formula	symmetry	method	resistivity at 300 K [μΩ cm]
tetragonal Zr2Ta2Rh	I4/mmm, #139	DFT (PBEsol)	34.4